Calculated properties

| Formula | Space group | Case | Method | Defect formation energy [eV] |
|---|---|---|---|---|
| Ti2AlN | R3m, rhombohedral | neutral missing Ti atom (site 2 of 2), 28 atoms per supercell, pure elements as reference | r²SCAN | 3.49 |